Calculated properties

r²SCAN+U+rVV10 run on CaCu₆O₈ (C2/m) finished: volume = 11.2 Å³ per atom
r2SCAN run on CaSb₂O₄ (P4₂/mbc) finished: bulk modulus = 40 GPa
r2SCAN run on ordered Ni₄Ga₀.₅Al₀.₅ (R3̄m) finished: energy of formation = -0.27 eV per atom
r2SCAN run on Ir3CuAl4 (Im-3m), (110) surface finished: surface energy = 1.57 J/m²